Calculated properties

formula	symmetry	functional	ΔEf [eV atom⁻¹]	observed
Ag3Ru2Sb(SO4)6	C2	r2SCAN+U	-1.3	-
MgTaCoOs	F-43m, #216	DFT-r2SCAN	-0.2	-
Sb7Te	P3m1, #156	DFT (LDA)	0.1	-
TmNiC2	Amm2, #38	DFT-r2SCAN	-0.5	-
YAgOTe	P4/nmm	DFT-r2SCAN	-2.0	-
NaCaBiWO6	Pna21, #33	DFT-r2SCAN	-2.3	-
NbRh3	Pm-3m	DFT-r2SCAN	-0.6	-
Li2CdGeO4	I-42m, #121	HSEsol	-1.9	-
Ni7CuGe4	Pm, #6	DFT-r2SCAN	-0.2	-
Lu2PaNpO8	I-4m2	DFT-HSE06	-3.6	-
Cu3SiTe4	I-42m, #121	r2SCAN+rVV10	-0.1	-
Cs3RbTlAl3S8	C2, #5	DFT-r2SCAN	-1.3	-
Ni8Ir18Sn	Immm, #71	DFT-r2SCAN	0.0	-
Ca4Pb4Mg4W3TeO24	P1	r2SCAN+rVV10	-2.5	-
AgZn3Pd(PO4)3	C2/c, #15	r2SCAN+rVV10	-1.9	-
Lu5Cu4Zr10N20	C2/m, #12	DFT-r2SCAN	-1.5	-
Ba9Sn11O30	P1, #1	DFT-r2SCAN	-2.4	-
MgHf4N2S4	P2/m, #10	DFT-r2SCAN	-1.8	-
molybdenite (MoS2)	P63/mmc, #194	r2SCAN+rVV10	-1.0	formation enthalpy -276.1 kJ/mol, or -0.9539 eV/atom (molybdenite, C7, 298.15 K)
Sc2Co21B6	Fm-3m, #225	DFT-r2SCAN	-0.2	-
Mg2Ti6C7	Fm-3m, #225	DFT-r2SCAN	-0.3	-
Ho2V2O7 pyrochlore	-	DFT-HSE06	-3.2	-
CaLaAlGeO6	R3	DFT-r2SCAN	-3.0	-
GdUO4	I41/amd, #141	DFT-r2SCAN	-3.7	-